crystal  symmetry  system  theory  remark  result
LaCuSeS  P2$_{1}$/c  -  r2SCAN with spin–orbit coupling  -  VB spin splitting 0.00 meV; valence-band spin-splitting coefficient α 0.00 eV Å; conduction-electron spin splitting 0.00 meV; spin-splitting strength α in the conduction band 0.00 eV Å
CuFeIrS$_{4}$  Imma  -  DFT (r2SCAN)  -  plasma energy ħω_p 1.00 eV; square root of the mean-square Fermi velocity 1.91 ×10⁵ m/s; product of resistivity and mean free path 107 ×10⁻¹⁶ Ω m²; minimum plasma energy ħω_p 0.40 eV; largest principal plasma frequency 1.48 eV; ρ$_{0λ}$ along the best axis 55.6 ×10⁻¹⁶ Ω m²
ZnAu$_{2}$GeTe$_{4}$  I$\bar{4}$2m  -  r2SCAN+rVV10  -  orbital-resolved DOS at E$_{F}$ for Zn 3d (eV⁻¹ per Zn atom) 0.003; orbital-resolved DOS at E$_{F}$ for Au 5d (eV⁻¹ per Au atom) 0.064; orbital-resolved DOS at E$_{F}$ for Ge 4s (eV⁻¹ per Ge atom) 0.092; orbital-resolved DOS at E$_{F}$ for Ge 4p (eV⁻¹ per Ge atom) 0.013; orbital-resolved DOS at E$_{F}$ for Te 5s (eV⁻¹ per Te atom) 0.005; orbital-resolved DOS at E$_{F}$ for Te 5p (eV⁻¹ per Te atom) 0.15
Ce$_{2}$CmN$_{3}$  Immm  -  DFT (r2SCAN)  -  mean Bader atomic volume of cerium 17.9 Å3; mean Bader volume per curium atom 18.2 Å3; mean Bader atomic volume of nitrogen 14.5 Å3
Ta3Te2Se4  P3m1  -  r2SCAN+rVV10  -  average Ta Bader charge 1.52 e; average Te Bader charge -0.59 e; average Se Bader charge -0.84 e
CaNiO$_{3}$  P6$_{3}$/mmc  -  r2SCAN+U  -  calculated smallest valence-to-conduction band separation at the same k-point 1.91 eV
Ca$_{2}$PdAl$_{3}$  R$\bar{3}$m  -  DFT (r2SCAN)  -  B$_{0}$ 73 GPa
CaGa7  C2/m  -  DFT (r2SCAN)  -  mean Bader atomic volume of calcium 15.0 Å3; mean Bader atomic volume of gallium 20.6 Å3
C$_{13}$H$_{13}$F$_{3}$O$_{2}$  P$\bar{1}$  -  r2SCAN+rVV10  -  C 2p orbital occupancy per atom 2.7; occupied C 2p band centre relative to the VBM -4.59 eV; H 1s orbital occupancy per atom 0.7; occupied H 1s band centre relative to the VBM -5.02 eV; O 2p orbital occupancy per atom 4.7; occupied O 2p band centre relative to the VBM -3.67 eV
Sc$_{6}$IrIn$_{5}$  Immm  -  DFT (r2SCAN)  metallic, and in good metals electrons carry most of the heat  Pugh ratio (K/G) 2.11; longitudinal sound velocity 4.34 km/s; shear wave velocity 2.34 km/s; Debye velocity 2.61 km/s; Debye temperature (Θ$_{D}$) 281 K; κ$_{ph}$,min 0.65 W/m·K
AlSCl  C2/m  -  r2SCAN+rVV10 shifted to the HSE06 gap  -  index of refraction at 589 nm for light polarized 48° from the c-axis 1.91; index of refraction at 589 nm along a principal axis tilted 20° from a 1.96; index of refraction along b at a wavelength of 589 nm 1.97
MgZnGa  C2/m  -  DFT (r2SCAN)  -  imaginary part of the interband dielectric function at 0.5 eV 29; imaginary part of the interband dielectric function at 0.75 eV 34; imaginary part of the interband dielectric function at 1 eV 43; imaginary part of the interband dielectric function at 1.25 eV 36; imaginary part of the interband dielectric function at 1.5 eV 40; imaginary part of the interband dielectric function at 2 eV 40
Hg$_{2}$InCl  Cmcm  -  r2SCAN+rVV10  -  occupied Cl 3p band centre relative to E$_{F}$ -4.45 eV
MgInSn2Se5  Cmc21  119Sn Mössbauer spectrum  r2SCAN+rVV10  -  average Mössbauer isomer shift (IS) referenced to CaSnO$_{3}$ or SnO$_{2}$ 3.11 mm/s
KTiBr$_{4}$  P$\bar{1}$  -  r2SCAN+U+rVV10  -  first-neighbor distance r(Ti–Br) 2.49 Å; first-neighbor distance r(K–Br) 3.21 Å
Ba(AsF$_{6}$)$_{2}$  P1  -  r2SCAN+rVV10  -  G-modulus 7.5 GPa; elastic modulus 20.0 GPa; Poisson's ratio σ 0.33; calculated density 4.05 g/cm3; bulk modulus 19.1 GPa; universal anisotropic index 2.5
La$_{2}$Pt$_{4}$InSb$_{3}$  P$\bar{4}$m2  -  DFT (r2SCAN)  -  orbital-resolved DOS at E$_{F}$ for Sb 5p (eV⁻¹ per Sb atom) 0.26
Ta3SBr7  Cm  -  r2SCAN+rVV10  -  Pugh ratio (K/G) 1.70; longitudinal sound velocity 3.03 km/s; shear wave velocity 1.74 km/s; Debye velocity 1.93 km/s; Debye temperature (Θ$_{D}$) 197 K; κ$_{ph}$,min 0.42 W/m·K
Sc$_{6}$Au$_{5}$In  Immm  -  DFT (r2SCAN)  -  heat of formation -0.80 eV/atom
C10H11N3O  Cc  -  r2SCAN+rVV10  -  G-modulus 6.4 GPa; elastic modulus 16.4 GPa; Poisson's ratio σ 0.29; calculated density 1.35 g/cm3; bulk modulus 10.3 GPa; universal anisotropic index 2.4
AgBiGeTe3  Imm2  -  hybrid DFT (HSE06)  -  calculated energy band gap 0.00 eV
Tl$_{2}$AmP$_{4}$O$_{12}$  I$\bar{4}$  -  hybrid DFT (HSE06)  -  calculated energy band gap 1.29 eV
Sr2Pt2Cd  Immm  -  DFT (r2SCAN)  -  product of resistivity and electron mean free path along the least favourable axis 24.5 ×10⁻¹⁶ Ω m²
Sc$_{5}$SnS$_{4}$  I4/m  -  DFT (r2SCAN)  -  mean imaginary dielectric constant ε₂ due to interband transitions at wavelengths of 800 to 2500 nm 11
V$_{2}$Mn$_{3}$Ru$_{3}$  R3m  -  DFT (r2SCAN)  -  density of states at the Fermi level 0.57 per eV per atom
CoRhIO6  P-31c  -  DFT (r2SCAN)  -  conduction-band density-of-states effective mass 0.74 m₀; effective DOS N$_{c}$ (T = 300 K) 1.6e+19 cm⁻³; energy separation to the next conduction band of the same spin 0.54 eV; effective mass (holes) 5.1 m₀; hole DOS effective mass 12 m₀; valence band effective density of states N$_{v}$ at 300 K 9.9e+20 cm⁻³
MgCu$_{2}$Ga$_{4}$  C2/m  -  DFT (r2SCAN)  -  magnitude of the Cu quadrupole coupling constant 9.66 MHz; max. NQR freq. (Cu) 5.10 MHz; EFG V$_{zz}$ (Ga) 2.63 ×10²¹ V/m²; Ga quadrupolar asymmetry parameter η$_{Q}$ 0.41; magnitude of the Ga quadrupole coupling constant 10.9 MHz; max. NQR freq. (Ga) 5.59 MHz
Y6Ir5Zn  Immm  -  DFT (r2SCAN)  -  product of resistivity and electron mean free path along the least favourable axis 19.1 ×10⁻¹⁶ Ω m²
KNaSeO$_{4}$  I$\bar{4}$  -  DFT (r2SCAN)  -  effective hole mass parallel to the ab plane 35 m₀
MnCl$_{2}$·2H$_{2}$O  C2/m  -  r2SCAN+U+rVV10  -  pressure derivative of the band gap 49.8 meV/GPa; calculated V(dE_g/dV) -1.17 eV; calculated logarithmic volume derivative of the minimum direct bandgap -1.16 eV; relative change in magnetic moment per unit volumetric strain, (dM/M)/(dV/V) 0.03; bulk modulus 23.5 GPa
ScAu7Zn5  Imm2  -  DFT (r2SCAN)  -  DOS(E$_{F}$) (with SOC) 0.36 per eV per atom
NbPt$_{2}$Cu  I4/mmm  -  DFT (r2SCAN)  -  intensity reflection coefficient at 450 nm 53 %; intensity reflection coefficient at 550 nm 53 %; intensity reflection coefficient at 633 nm 49 %; intensity reflection coefficient at 650 nm 49 %